DFT results

elementary step SiH(CH3)3* → Si(CH3)3* + H* on I-covered Mo(110) with 5.3 preadsorbed I atoms per nm², lateral cell area: 1.12 nm²
functional: optB88-vdW//rev-vdW-DF2
remark: the same calculation in rev-vdW-DF2 missed its lab check on clean surfaces' barriers
reaction barrier measured from the adsorbed reactant: 0.76 eV

the reaction CH3OH* → CH2OH* + H* on Rh(111) precovered with 2.5 Me-amd per nm², 1.57 nm² cell, Me-amd: N,N'-dimethylacetamidinate
functional: rev-vdW-DF2
remark: this method missed its lab check on clean surfaces' barriers
reaction barrier measured from the adsorbed reactant: 0.82 eV
reverse activation energy relative to the separately adsorbed products: 0.84 eV

reaction Ru(PhEt)(chd)* → Ru(chd)* + PhEt* on Ru(10-15) precovered with 5.9 O per nm², 1.69 nm² cell, PhEt: ethylbenzene, chd: 1,3-cyclohexadiene
functional: optB88-vdW//rev-vdW-DF2
remark: the same calculation in rev-vdW-DF2 missed its lab check on clean surfaces' barriers; a bond is so stretched that an adsorbate may be little more than its pieces; the layer rearranges into a higher form than its reference, and a lower one may exist; the search may have missed a lower arrangement of the layer; the top lies below the separated reactants or products
reaction barrier measured from the adsorbed reactant: -0.09 eV

reaction cyclo[CH2CHCHCHCHCH]* → C6H6* + H* on Al/Ru-terminated RuAl(110)
functional: optB88-vdW//rev-vdW-DF2
remark: the same calculation in rev-vdW-DF2 missed its lab check
reaction barrier measured from the adsorbed reactant: 0.67 eV

Ir–CF3C(O)CC(CF3)O bond cleavage in adsorbed Ir(CF3C(O)CC(CF3)O) on Ir(100), with both fragments staying adsorbed
functional: rev-vdW-DF2
remark: this method missed its lab check
reaction barrier measured from the adsorbed reactant: 0.97 eV

surface reaction AlH(CH3)2* → Al(CH3)2* + H* over θ-CuAl2(101) (Al/Cu termination)
functional: RPBE//rev-vdW-DF2
remark: it probably has a faster way to split
reaction barrier measured from the adsorbed reactant: 0.13 eV
saddle-point energy with respect to the gaseous reactant: -0.63 eV